{"formula": "O-transfer step from adsorbed CH3C(O)2CHC(O)O to the Rh(100) surface, CH3C(O)2CHC(O)O* → CH3C(O)2CHCO* + O*", "xc": "optB88-vdW//rev-vdW-DF2", "remark": "not checked against measurements", "reaction energy at infinite separation of the adsorbed species [eV]": -0.11}